Simulation summary

r²SCAN predicts that the P_S defect in Cd₃SSe₂ (#164) (site fraction 1/4) has a substitution energy of 2.2 eV.

GGA-PBE predicts that the Zr_Ta defect in TaWMoP₃ (#156) (site fraction 1/4) has a substitution energy of -0.7 eV.

GGA-PBE gives Se substituting for N in Ta2N (P-3m1) (1 in 9) (remark: doubtful: it includes the strain energy of another functional's geometry) a substitution energy of 5.7 eV.

GGA-PBE gives the Fe_Mn defect in LiCoMnO₄ (#74) (site fraction 1/4) a substitution energy of 1.8 eV.

GGA-PBE gives the Te_Br defect in CsBr (#139) ((001)-oriented, in-plane biaxial strain of -1.5%, 1 of 16 sites doped) a substitution energy of 3.2 eV.

PET-OMAD-S (machine-learned potential) predicts that Ge substituting for As (next to 3 Ga and 1 In) in In2GaSbAs2 (P3m1) (1 in 8) has a substitution energy of 0.6 eV.

PET-OMat-S (machine-learned potential) gives Pb substituting for Bi in BiVS4 (P-6m2) (1 in 4) (remark: doubtful: it includes the strain energy of another functional's geometry) a substitution energy of 0.6 eV.

MACE-MPA-0 (machine-learned potential) gives the Pb_Mn defect in MnBi₂Te₄ (#166) (site fraction 1/4) (remark: doubtful: it includes the strain energy of another functional's geometry) a substitution energy of -0.5 eV.

PET-OMat-S (machine-learned potential) predicts that the Lu_La defect in LaAl₂Ge₂ (#164) (site fraction 1/6) has a substitution energy of 0.8 eV.

rSCAN predicts that the Ge_Ga defect in In₂GaAlSb₄ (#25) (site fraction 1/4) (remark: doubtful: it includes the strain energy of another functional's geometry) has a substitution energy of 1.2 eV.

GGA-PBE predicts that F substituting for N in Zr4C3N (R-3m) (1 in 4) has a substitution energy of -0.4 eV.

DFT-LDA predicts that Br substituting for Se (site 2 of 3) in Mg2Hg2TeSe3 (R3m) (1 in 12) (remark: doubtful: it includes the strain energy of another functional's geometry) has a substitution energy of -0.1 eV.

r2SCAN+D4 gives the Bi_Si defect (site 2 of 2) in 4H-SiC (site fraction 1/16) a substitution energy of 7.0 eV.

PET-OMAD-S (machine-learned potential) predicts that rubidium substituting for potassium (site 4 of 4) in Br1 Cl5 K6 (#10) (1/12 substitution) has a substitution energy of 0.0 eV.

PBE+D3 predicts that P substituting for As in Na3AsSe3 (P213) (1 in 4) (remark: doubtful: it includes the strain energy of another functional's geometry) has a substitution energy of 0.1 eV.

GGA-PBE predicts that the P_N defect in Ti₂CN (#141) (site fraction 1/8) has a substitution energy of 3.4 eV.

MACE-MPA-0 (machine-learned potential) predicts that Se substituting for S (next to 2 Sc and 2 Zr) in Sc2ZrAs2S2 (Pmmm) (1 in 8) has a substitution energy of 0.2 eV.

PET-MAD-S 1.6 (machine-learned potential) predicts that the Hf_La defect in La₂Zn₁₇ (#166) (site fraction 1/4) has a substitution energy of 1.8 eV.

GGA-PBE gives Ag substituting for Cu in chalcopyrite CuInS2 (I-42d) (1 in 8) a substitution energy of 0.3 eV.

PET-OMat-S (machine-learned potential) gives the Sb_Si defect in Cd₂GeSiO₆ (#146) (site fraction 1/4) a substitution energy of 4.1 eV.

GGA-PBE predicts that the Bi_Ge defect in GeSi₂ (#164) (biaxial ε_∥ = +1% in (0001) ({111} in cubic indices), 1/8 substitution) has a substitution energy of 1.7 eV.

GGA-PBE gives the Sr_Y defect in YB₆ (#221) (site fraction 1/8) a substitution energy of -0.4 eV.

PET-OMat-S (machine-learned potential) gives the Ga_Cu defect in CuTi₂S₄ (#141) (site fraction 1/4) a substitution energy of 0.1 eV.

PET-OMat-S (machine-learned potential) gives the Sb_Ge defect (site 2 of 2) in Ge₅HfN₈ (#82) (site fraction 1/10) a substitution energy of 2.0 eV.

TPSS gives the Zr_Hf defect in HfNbC₂ (#123) (site fraction 1/8) (remark: doubtful: it includes the strain energy of another functional's geometry) a substitution energy of 0.2 eV.

WC predicts that the Se_Cl defect in β-CsCl (site fraction 1/16) (remark: doubtful: it includes the strain energy of another functional's geometry) has a substitution energy of 3.5 eV.

MACE-MPA-0 (machine-learned potential) gives the Ni_Cu defect in CuAl₂ (#139) (site fraction 1/9) (remark: doubtful: it includes the strain energy of another functional's geometry) a substitution energy of -0.9 eV.

GGA-PBE predicts that the Cl_S defect in Sn₂SeS₃ (#166) (site fraction 1/12) has a substitution energy of -0.6 eV.

SevenNet-l3i5+D3(BJ) (machine-learned potential) predicts that the F_O defect in NaNbO₃ (#161) (site fraction 1/18) has a substitution energy of -0.9 eV.

PET-OMat-S (machine-learned potential) gives the Mo_Ta defect (site 1 of 2) in Hf₂Ta₃NbC₆ (#10) (site fraction 1/6) a substitution energy of 1.6 eV.

GGA-PBEsol gives the Ge_Al defect (site 2 of 3) in Ga₂Al₃As₃Sb₂ (#8) (site fraction 1/9) (remark: doubtful) a substitution energy of 1.3 eV.

r²SCAN predicts that the As_Ge defect in Sr₂Ni₂SiGe (#25) (site fraction 1/4) has a substitution energy of -1.2 eV.